DFT results

| crystal | symmetry | system | experiment | functional | remark | result |
|---|---|---|---|---|---|---|
| SnPbFeTaO<sub>6</sub> | F-43m | - | - | DFT-PBE | not the ground state | largest spin moment on one atom 3.983 μB; density of states within about 0.4 eV of the Fermi level 0.175 states/eV per atom; spin polarisation near the Fermi level -5.16 % |
| CoGe<sub>2</sub>(10-10) surface | P-3m1 | 5.3 Å film | - | DFT-PBE | doubtful | largest spin moment on one atom 0.688 μB |
| ilmenite-type MnNiO<sub>3</sub> | R-3 | - | ordered moment 2.2 μB (for Mn, neutron diffraction) | r2SCAN+rVV10 | - | largest spin moment on one atom 2.423 μB |
| SrEuTi<sub>2</sub>O<sub>6</sub> | Fm-3m | - | - | PBEsol+U | - | largest spin moment on one atom 6.797 μB |
| Y<sub>4</sub>Ti<sub>3</sub>NiO<sub>12</sub> | P-1 | - | - | r2SCAN+rVV10 | not the ground state | largest spin moment on one atom 1.437 μB |
| Mg<sub>5</sub>ZnS<sub>6</sub> | C2/m | neutral Mg<sub>S</sub> (next to 6 Mg), 24-atom cell | - | DFT (LDA) | - | largest spin moment on one atom 0.004 μB |
| AlGa<sub>2</sub>P<sub>3</sub> | I-4m2 | neutral v<sub>P</sub> (next to 2 Al and 2 Ga), 30-atom cell | - | DFT-PBEsol | - | largest spin moment on one atom 0.104 μB |
| InGa<sub>2</sub>Sb<sub>3</sub> | Cm | neutral Ga<sub>Sb</sub> (next to 2 Ga and 2 In), 30-atom cell | - | B3LYP | - | largest spin moment on one atom 0.112 μB |
| Li2CuO2 | Immm | (010) surface, 5.6 Å film | - | DFT-PBE | doubtful | largest spin moment on one atom 0.562 μB |
| CdCl2-type NiI2 | R-3m | sheet, 1 layer | - | DFT (LDA) | not the ground state | largest spin moment on one atom 1.167 μB |
| FeNiCl<sub>4</sub> | C2/m | - | - | DFT (LDA) | - | largest spin moment on one atom 3.539 μB |
| Cd3CoSe2S2 | Amm2 | - | - | DFT-PBE | - | largest spin moment on one atom 2.322 μB; energy of mixing from Cd3CoS4 and Cd3CoSe4 in the Amm2 structure 4.859 meV/atom |
| MnCoF<sub>4</sub> | Cmm2 | - | - | PBE+U | - | largest spin moment on one atom 4.258 μB |
| FePS3 | C2/m | sheet, 1 layer | - | rev-vdW-DF2 | - | largest spin moment on one atom 3.217 μB |
| In<sub>2</sub>Ga<sub>2</sub>P<sub>3</sub>As | R3m | neutral In<sub>As</sub>, 32-atom cell | - | WC | - | largest spin moment on one atom 0.000 μB |
| CrFeO<sub>3</sub> | R-3 | - | - | optB88-vdW | - | largest spin moment on one atom 3.742 μB |
| CuPt-ordered In<sub>0.5</sub>Ga<sub>0.5</sub>Sb | - | neutral Ga<sub>Sb</sub> (next to 1 Ga and 3 In), 28-atom cell | - | hybrid DFT (HSE06) | - | largest spin moment on one atom 0.000 μB |
| Eu4ClF7 | P-43m | - | - | DFT-PBE | - | largest spin moment on one atom 6.827 μB |
| LiCu2F5 | Cmcm | - | - | DFT (r2SCAN) | - | largest spin moment on one atom 0.778 μB |
| VCrCl<sub>6</sub> | - | ultrathin sheet | - | DFT (r2SCAN) | - | largest spin moment on one atom 2.927 μB |
| Li4Co3OF8 | Cm | - | - | DFT-PBEsol | - | largest spin moment on one atom 2.538 μB |
| NiClBr | R3m | ultrathin sheet, 1 layer | - | PBE+D2 | - | largest spin moment on one atom 1.434 μB |
| TiSiO<sub>4</sub> | Cmmm | neutral v<sub>Ti</sub>, 24-atom cell | - | mBJ | - | largest spin moment on one atom 0.711 μB |
| Li<sub>5</sub>VP<sub>2</sub>O<sub>9</sub> | I4/mcm | - | - | DFT-PBE | - | largest spin moment on one atom 1.493 μB |